Simulation summary

Task: estimate the r2SCAN result for Mg4P6ON12 (space group I-43m).
Answer: pressure derivative of the band gap 32.7 meV/GPa, calculated derivative of the band gap with respect to ln V -5.07 eV, calculated dE_g^dir/d ln V -5.50 eV and hydrostatic bulk modulus 155 GPa

Q: What does r2SCAN shifted to the HSE06 gap give for Cu2FeSiS4 (space group I-42m)?
A: The ordinary-ray index of refraction at a wavelength of 589 nm is 2.70 and the refractive index nc at 589 nm is 2.79.

Q: What does r2SCAN give for PdRhY2 (space group Fm-3m)?
A: The elastic shear modulus is 35.7 GPa, the modulus of elasticity in tension is 96.2 GPa, the Poisson's ratio ν is 0.35, the ρ is 7.78 g/cm^3, the hydrostatic bulk modulus is 106 GPa and the A^U is 0.02.

Q: What does r2SCAN give for MgCaSrBaSi2O8 (space group P3m1)?
A: The energy spacing of the two uppermost valence bands is 0.05 eV.